With transition-state theory on optB88-vdW//r2SCAN+rVV10, we obtain for the reaction [C4H10O2Si]H* + Hf(NMe2)4 → [C4H10O2Si]Hf(NMe2)3* + HNMe2 (Hf(NMe2)4 = tetrakis(dimethylamido)hafnium) at a full inhibitor layer of butyltrihydroxysilane (bound by Si(nBu)(OH)3 + H* → SiC4H11O2* + H2O; 2.8 per nm²) on amorphous SiO2 surface with an OH density of 4.1 nm⁻² (surface cell area 1.45 nm², p = 10 Pa) (remark: not checked against measurements; an upper limit; one patch of a glass that a learned potential made; the slab has a lower form; with estimated vibrations) a log10 of the net turnover frequency in s⁻¹ at 150 °C, neglecting competing reactions of 4.1, a log10 of the net turnover frequency in s⁻¹ at 250 °C, neglecting competing reactions of 4.1 and a log10 of the net turnover frequency in s⁻¹ at 350 °C, neglecting competing reactions of 4.0.
With transition-state theory on rev-vdW-DF2//r2SCAN+rVV10, we obtain for the reaction Hf(NMe2)4 → C8H23HfN4* + H* (by C-H scission; Hf(NMe2)4 = tetrakis(dimethylamido)hafnium) at a full inhibitor layer of benzaldehyde (bound by benzaldehyde → C7H5O* + ½ H2; 2.5 per nm²), less one molecule per cell, on Ru (0001), bare (surface cell area 1.57 nm², p = 10 Pa) (remark: not checked against measurements; assumes that the H is carried off; with estimated vibrations) a log10 of the net turnover frequency in s⁻¹ at 150 °C, neglecting competing reactions of -5.2, a log10 of the net turnover frequency in s⁻¹ at 250 °C, neglecting competing reactions of -5.5 and a log10 of the net turnover frequency in s⁻¹ at 350 °C, neglecting competing reactions of -5.6.
Calculations on the reaction O-H* + RuO4 → O-RuO3(OH)* on β-phase Si3N4(0001) covered by 6.0 OH and 6.0 NH per nm² (surface cell area 1.50 nm², p = 10 Pa) with transition-state theory on rev-vdW-DF2//r2SCAN+rVV10 (remark: this method missed its lab check on sticking probabilities; the product can fall back, so it assumes a further step that takes 1 s; the slab has a lower form) yield a log10 of the net turnover frequency in s⁻¹ at 150 °C, neglecting competing reactions of -20.7, a log10 of the net turnover frequency in s⁻¹ at 250 °C, neglecting competing reactions of -19.1, a log10 of the net turnover frequency in s⁻¹ at 350 °C, neglecting competing reactions of -18.0 and a log10 of the net turnover frequency in s⁻¹ at 450 °C, neglecting competing reactions of -17.2.